NbMo (space group Imma) / r2SCAN / optical dielectric constant (real part, 633 nm) -1.9 / absorptive part ε2 of the complex permittivity for 633 nm light 26
La2Ru2Zn15 (space group R-3m) / r2SCAN / optical dielectric constant (real part, 633 nm) -11 / absorptive part ε2 of the complex permittivity for 633 nm light 24
nickel (space group P6_3/mmc) / r2SCAN / optical dielectric constant (real part, 633 nm) -16 / absorptive part ε2 of the complex permittivity for 633 nm light 25
Mn5Ru3 (space group Pmmm) / r2SCAN / optical dielectric constant (real part, 633 nm) 1.5 / absorptive part ε2 of the complex permittivity for 633 nm light 21
rock-salt PaAs / r2SCAN / optical dielectric constant (real part, 633 nm) 3.7 / absorptive part ε2 of the complex permittivity for 633 nm light 5.5
MoNiGa (space group Imma) / r2SCAN / optical dielectric constant (real part, 633 nm) -0.30 / absorptive part ε2 of the complex permittivity for 633 nm light 29
LaYNi4 (space group F-43m) / r2SCAN / optical dielectric constant (real part, 633 nm) 2.7 / absorptive part ε2 of the complex permittivity for 633 nm light 24
SrLaZn10 (space group Pmmm) / r2SCAN / optical dielectric constant (real part, 633 nm) -3.2 / absorptive part ε2 of the complex permittivity for 633 nm light 27